Simulation summary

rhodium silicide [P21/c]; RPBE; mean density of states in a window of roughly ±0.2 eV centred on EF: 0.098 states/eV per atom
cobalt (110) surface [Fm-3m], t_film = 6.2 Å; r2SCAN; mean density of states in a window of roughly ±0.2 eV centred on EF: 0.964 states/eV per atom; spin polarization around the Fermi energy: -71.19 %; largest on-site spin moment: 2.060 μB
AuSrSi3 (100) surface [I4mm], t_film = 8.8 Å; BLYP (remark: doubtful); mean density of states in a window of roughly ±0.2 eV centred on EF: 0.310 states/eV per atom
delta-AuSn [P63/mmc], (10-10) surface, 7.6 Å film; PBE (remark: doubtful); mean density of states in a window of roughly ±0.2 eV centred on EF: 0.602 states/eV per atom
LaCo2Ge [R-3m], (11-20) surface, 8.1 Å film; LDA; mean density of states in a window of roughly ±0.2 eV centred on EF: 1.053 states/eV per atom
ThCu2Ge2, (100) film, about 8 Å thick (on the ordered crystal's own axes); rev-vdW-DF2; mean density of states in a window of roughly ±0.2 eV centred on EF: 0.512 states/eV per atom
L12 Cu3Au (111) surface [Pm-3m], t_film = 8.6 Å; PBEsol; mean density of states in a window of roughly ±0.2 eV centred on EF: 0.299 states/eV per atom
PbAu2Ca2 (100) surface [P4/mbm], t_film = 7.9 Å; WC (remark: doubtful); mean density of states in a window of roughly ±0.2 eV centred on EF: 0.594 states/eV per atom
PtTe [R-3m], ultrathin sheet, 3-layer; LDA (VWN)+SOC; mean density of states in a window of roughly ±0.2 eV centred on EF: 0.497 states/eV per atom
fluorite-type CuAl2 (110) surface, t_film = 6.1 Å; PBE (remark: doubtful); mean density of states in a window of roughly ±0.2 eV centred on EF: 0.413 states/eV per atom
GaAl2 [Immm], (001) surface, 4.3 Å film; r2SCAN; mean density of states in a window of roughly ±0.2 eV centred on EF: 0.401 states/eV per atom
WV (010) surface [Cmmm], t_film = 6.6 Å; PBE; mean density of states in a window of roughly ±0.2 eV centred on EF: 1.123 states/eV per atom
Al4Sr, (100)-oriented film, t ≈ 9 Å, outermost Sr atoms replaced with La; PBEsol (remark: doubtful); mean density of states in a window of roughly ±0.2 eV centred on EF: 0.406 states/eV per atom
samarium monotelluride [P63/mmc]; LDA; mean density of states in a window of roughly ±0.2 eV centred on EF: 4.975 states/eV per atom; average band velocity magnitude at EF: 0.268 10⁵ m/s; spin polarization around the Fermi energy: 97.64 %; largest on-site spin moment: 5.583 μB
manganese(II) sulfide [Fm-3m]; PBE; mean density of states in a window of roughly ±0.2 eV centred on EF: 0.698 states/eV per atom; average band velocity magnitude at EF: 5.894 10⁵ m/s; spin polarization around the Fermi energy: -27.32 %; largest on-site spin moment: 3.524 μB [experiment: MnS (α, Fm-3m): ordered moment = 5 μB (for Mn, 4.2 K)]
palladium diselenide (010) surface [Pa-3], t_film = 6.3 Å; PBE (remark: doubtful); mean density of states in a window of roughly ±0.2 eV centred on EF: 0.255 states/eV per atom
zirconium carbosulfide MAX phase (11-20) surface, t_film = 6.8 Å; PBE; mean density of states in a window of roughly ±0.2 eV centred on EF: 0.561 states/eV per atom
AlMn2Sb (001) surface [P21], t_film = 4.9 Å; revPBE; mean density of states in a window of roughly ±0.2 eV centred on EF: 0.631 states/eV per atom; spin polarization around the Fermi energy: -46.40 %; largest on-site spin moment: 3.526 μB
VTaC2 [P4/mmm]; WC; mean density of states in a window of roughly ±0.2 eV centred on EF: 0.499 states/eV per atom; average band velocity magnitude at EF: 5.207 10⁵ m/s
strontium, (10-10)-oriented film, t ≈ 7 Å, outermost Sr atoms replaced with La; LDA; mean density of states in a window of roughly ±0.2 eV centred on EF: 2.644 states/eV per atom
CuAl3 [C2/m]; LDA; mean density of states in a window of roughly ±0.2 eV centred on EF: 0.346 states/eV per atom
α-SnO [P4/nmm]; PBE+D3(BJ); mean density of states in a window of roughly ±0.2 eV centred on EF: 0.036 states/eV per atom
MoHfAs2 (010) surface [Imm2], t_film = 7.1 Å; PBE; mean density of states in a window of roughly ±0.2 eV centred on EF: 0.707 states/eV per atom
hcp silver (0001) surface, t_film = 9.5 Å; WC+SOC; mean density of states in a window of roughly ±0.2 eV centred on EF: 0.308 states/eV per atom
ScAg2, (001) film, about 14 Å thick, with Cu for the outermost Ag; PW91; mean density of states in a window of roughly ±0.2 eV centred on EF: 0.789 states/eV per atom
Cu3AgPt2 (010) surface [Amm2], t_film = 3.7 Å; PBEsol (remark: doubtful); mean density of states in a window of roughly ±0.2 eV centred on EF: 0.598 states/eV per atom
Ni2Pd (11-20) surface [P-3m1], t_film = 4.0 Å; PBE; mean density of states in a window of roughly ±0.2 eV centred on EF: 1.661 states/eV per atom; spin polarization around the Fermi energy: -74.65 %; largest on-site spin moment: 0.900 μB
copper chromium diselenide (11-20) surface [R3m], t_film = 7.4 Å; PBEsol; mean density of states in a window of roughly ±0.2 eV centred on EF: 0.242 states/eV per atom; spin polarization around the Fermi energy: 99.83 %; largest on-site spin moment: 3.102 μB
CuO [P42/mmc], (101) surface, 7.7 Å film; PBEsol+D3(BJ); mean density of states in a window of roughly ±0.2 eV centred on EF: 0.712 states/eV per atom
PtGe2 [Pnnm], (010) surface, 15.5 Å film; PBEsol; mean density of states in a window of roughly ±0.2 eV centred on EF: 0.447 states/eV per atom
MoNbN2 (11-20) surface [P-6m2], t_film = 4.3 Å; PBEsol; mean density of states in a window of roughly ±0.2 eV centred on EF: 0.733 states/eV per atom
δ-titanium nitride; PBEsol; mean density of states in a window of roughly ±0.2 eV centred on EF: 0.421 states/eV per atom; average band velocity magnitude at EF: 7.066 10⁵ m/s